Computed values

pseudocubic Si3P4 (space group P-43m, #215) (-1.5% (110) biaxial strain) was studied in PBEsol on HSE06 bands with spin–orbit coupling, where its μ_e,⊥(300 K) along the strain-plane normal equals 614.8 cm² V⁻¹ s⁻¹, its hole mobility μ_h at 300 K (averaged over directions) equals 224.4 cm² V⁻¹ s⁻¹, its in-plane averaged hole mobility μ_h (strained plane, T = 300 K) equals 290.4 cm² V⁻¹ s⁻¹ and its hole mobility μ_h normal to the plane of strain at 300 K equals 92.37 cm² V⁻¹ s⁻¹.
Within PBEsol on HSE06 bands with spin–orbit coupling, wurtzite SiGe (space group P63mc) (-1.2% biaxial strain in the (0001) plane) is found to have a μ_e,⊥(300 K) along the strain-plane normal of 479.9 cm² V⁻¹ s⁻¹.